Computed values

Crystal	Space group	Case	Theory	Remark	Defect formation energy [eV]
Ta-Pt-Al compound Ta2PtAl3	R-3m	neutral Pt antisite on the Ta site, 24-atom cell, μi = μi(pure element)	PET-MAD-S 1.6 (machine-learned potential)	-	0.4
magnesium zinc oxide MgZn2O3	Pm	neutral O vacancy defect (site 2 of 6), 24-atom cell, μi = μi(pure element)	MACE-MPA-0+D3(BJ) (machine-learned potential)	-	4.8
Zr-Ni-Al compound Zr2NiAl8	P4/mmm	neutral Al antisite on the Zr site, 33-atom cell, μi = μi(pure element)	r²SCAN+SOC	-	2.4
sodium lithium hafnium oxide Na2Li2HfO4	C2/m	neutral Li vacancy defect, 27-atom cell, μi = μi(pure element)	GGA-PBEsol	-	4.3
Au-In-Sn compound Au2InSn3	P-6m2	neutral In antisite on the Au site (next to 1 Au, 1 In and 6 Sn), 36-atom cell, μi = μi(pure element)	PET-OMAD-S (machine-learned potential)	-	0.8
yttrium silicide Y4Si3	I-43d	neutral interstitial O atom, 28-atom simulation cell, Si-rich chemical potentials	SevenNet-0 (machine-learned potential)	-	-3.8
ordered InAs0.25Sb0.75	Pm	neutral native Sb interstitial, 32-atom cell, μi = μi(pure element)	r²SCAN+SOC	doubtful: it includes the strain energy of another functional's geometry	2.2
tungsten molybdenum vanadium selenide WMoVSe6	-	neutral Mo antisite on the Se site (next to 2 Mo and 1 W) in a sheet, 27-atom cell, μi = μi(pure element)	GGA-PBEsol	-	4.0
In6N5As	P3m1	neutral In vacancy defect (site 3 of 6), 36-atom cell, μi = μi(pure element)	PET-OMat-S (machine-learned potential)	-	4.7
silver bismuth telluride Ag5BiTe6	C2/m	neutral Te vacancy defect (site 2 of 2), 36-atom cell, μi = μi(pure element)	HSE	doubtful: it includes the strain energy of another functional's geometry	0.0
yttrium lutetium oxide YLuO3	R3c	neutral Lu vacancy defect, 30-atom cell, μi = μi(pure element)	r²SCAN	-	14.1
sodium calcium yttrium fluoride NaCaYF6	P3	neutral native F interstitial, 27-atom cell, μi = μi(pure element)	AM05	doubtful: it includes the strain energy of another functional's geometry	1.2
Sn5Ge2Si5	P3m1	neutral Ge antisite on the Sn site (site 4 of 5), 36-atom cell, μi = μi(pure element)	PET-OMat-S (machine-learned potential)	-	-0.2
gold aluminum sulfide AuAlS2	P2/c	neutral Al antisite on the Au site, 32-atom cell, μi = μi(pure element)	TM	doubtful: it includes the strain energy of another functional's geometry	0.5
Sr2CaPbTe4	P2/m	neutral O interstitial, 32-atom cell, from the pure elements	r²SCAN	-	-1.5
Nb-Cr-Pt compound Nb2CrPt9	P4/mmm	neutral Pt vacancy defect (site 3 of 4), 24-atom cell, μi = μi(pure element)	r²SCAN	-	1.9